Task: estimate the PBE+D3(BJ) result for Sb2STe2 (R3m).
Answer: elastic modulus C13 27.79 GPa, elastic modulus C33 50.11 GPa and elastic modulus C44 35.89 GPa

Q: What does optB88-vdW give for WMoTe4 (tungsten molybdenum telluride) (P-6m2, hexagonal)?
A: The elastic modulus C13 is 11.21 GPa, the elastic modulus C33 is 40.47 GPa and the elastic modulus C44 is 13.48 GPa.

Task: estimate the DFT (PBEsol) result for Ag3Br2I (I4/mmm, tetragonal).
Answer: elastic modulus C13 37.10 GPa, elastic modulus C33 83.04 GPa and elastic modulus C44 8.15 GPa

Task: estimate the PW91 result for Zn2SeTe (P3m1, trigonal).
Answer: elastic modulus C13 27.16 GPa, elastic modulus C33 87.40 GPa and elastic modulus C44 16.03 GPa

Q: What does DFT (PBE) give for Al4P2AsSb (R3m, rhombohedral)?
A: The elastic modulus C13 is 34.18 GPa, the elastic modulus C33 is 138.7 GPa, the elastic modulus C44 is 33.79 GPa, the νH is 0.258, the empirical Vickers hardness estimate is 5.895 GPa and the isotropic aggregate VP is 6.099 km/s.

Task: estimate the PBE+D3(BJ) result for Sb2SSeTe (R3m, rhombohedral).
Answer: elastic modulus C13 24.46 GPa, elastic modulus C33 44.61 GPa, elastic modulus C44 32.31 GPa and νH 0.238

Q: What does DFT (PBEsol) give for InGa4P5 (indium gallium phosphide) (R3m, rhombohedral)?
A: The elastic modulus C13 is 39.99 GPa, the elastic modulus C33 is 165.8 GPa, the elastic modulus C44 is 41.42 GPa, the νH is 0.254, the empirical Vickers hardness estimate is 7.124 GPa and the isotropic aggregate VP is 5.757 km/s.

Task: estimate the DFT (PBEsol) result for ScInN2 (scandium indium nitride) (R-3m, rhombohedral).
Answer: elastic modulus C13 102.0 GPa, elastic modulus C33 375.5 GPa and elastic modulus C44 104.0 GPa

Task: estimate the DFT (LDA) result for MoSeTe (R3m, rhombohedral).
Answer: elastic modulus C13 19.54 GPa, elastic modulus C33 46.54 GPa, elastic modulus C44 17.90 GPa and νH 0.231

Task: estimate the DFT (PBE) result for sodium tetraselenophosphate (P-42_1c, tetragonal).
Answer: elastic modulus C13 13.63 GPa, elastic modulus C33 32.51 GPa and elastic modulus C44 5.60 GPa

Task: estimate the DFT (PBEsol) result for Y2ScGaN4 (yttrium scandium gallium nitride) (R3m, rhombohedral).
Answer: elastic modulus C13 97.93 GPa, elastic modulus C33 361.0 GPa and elastic modulus C44 85.46 GPa

Q: What does DFT (PBEsol) give for MgCd3SSe3 (R3m, rhombohedral)?
A: The elastic modulus C13 is 37.74 GPa, the elastic modulus C33 is 83.65 GPa, the elastic modulus C44 is 13.41 GPa, the νH is 0.366, the isotropic aggregate VP is 3.895 km/s and the transverse wave speed cT in a polycrystalline solid is 1.791 km/s.

Task: estimate the DFT (r2SCAN) result for Sr3Zr2RuO9 (strontium zirconium ruthenium oxide) (P-3m1, trigonal).
Answer: elastic modulus C13 127.7 GPa, elastic modulus C33 259.7 GPa, elastic modulus C44 99.48 GPa, ω_max(Γ) of the simulation cell 844.4 1/cm, largest local spin magnetic moment μ_spin 1.141 μ_B and νH 0.305

Task: estimate the DFT (PBEsol) result for Ga3AlIn2N6 (P31m).
Answer: elastic modulus C13 95.63 GPa, elastic modulus C33 320.8 GPa, elastic modulus C44 73.69 GPa, νH 0.285, empirical Vickers hardness estimate 12.90 GPa and isotropic aggregate VP 6.816 km/s

Task: estimate the DFT (PBE) result for In2PSb (P3m1) (remark: doubtful).
Answer: elastic modulus C13 23.49 GPa, elastic modulus C33 92.84 GPa and elastic modulus C44 18.47 GPa

Task: estimate the PBE+D3(BJ) result for In2Ga2SSe3 (P3m1, trigonal).
Answer: elastic modulus C13 12.48 GPa, elastic modulus C33 35.19 GPa and elastic modulus C44 10.41 GPa

Task: estimate the DFT (PBE) result for In2Al3P2As3 (R3m, rhombohedral).
Answer: elastic modulus C13 32.98 GPa, elastic modulus C33 128.1 GPa and elastic modulus C44 31.05 GPa

Q: What does DFT (PBEsol) give for GaVC2 (gallium vanadium carbide) (P6_3mc, hexagonal)?
A: The elastic modulus C13 is 116.3 GPa, the elastic modulus C33 is 210.8 GPa, the elastic modulus C44 is 46.99 GPa, the νH is 0.351, the isotropic aggregate VP is 7.036 km/s and the transverse wave speed cT in a polycrystalline solid is 3.367 km/s.

Q: What does DFT (LDA) give for ScAlSe3 (scandium aluminum selenide) (P3m1, trigonal)?
A: The elastic modulus C13 is 17.58 GPa, the elastic modulus C33 is 54.82 GPa, the elastic modulus C44 is 11.61 GPa and the νH is 0.284.

Task: estimate the DFT (PBEsol) result for barium ferroniobate (P4/mmm, tetragonal) (remark: not the ground state).
Answer: elastic modulus C13 87.01 GPa, elastic modulus C33 150.7 GPa, elastic modulus C44 95.30 GPa, largest local spin magnetic moment μ_spin 3.292 μ_B and νH 0.233

Q: What does DFT (PBEsol) give for TiMoN2 (titanium molybdenum nitride) (P-6m2, hexagonal)?
A: The elastic modulus C13 is 146.1 GPa, the elastic modulus C33 is 762.8 GPa and the elastic modulus C44 is 222.2 GPa.

Task: estimate the DFT (PBE) result for VNiF (vanadium nickel fluoride) (R3m, rhombohedral).
Answer: elastic modulus C13 24.30 GPa, elastic modulus C33 100.4 GPa, elastic modulus C44 28.43 GPa, νH 0.356, isotropic aggregate VP 4.341 km/s and transverse wave speed cT in a polycrystalline solid 2.051 km/s

Q: What does DFT (r2SCAN) give for Na4MgTe2Cl2 (I4/mmm, tetragonal)?
A: The elastic modulus C13 is 17.45 GPa, the elastic modulus C33 is 37.40 GPa, the elastic modulus C44 is 13.64 GPa, the νH is 0.269, the isotropic aggregate VP is 3.936 km/s and the transverse wave speed cT in a polycrystalline solid is 2.211 km/s.

Task: estimate the PBE+D3(BJ) result for WMo3S8 (tungsten molybdenum sulfide) (P-6m2, hexagonal).
Answer: elastic modulus C13 11.03 GPa, elastic modulus C33 64.62 GPa and elastic modulus C44 21.03 GPa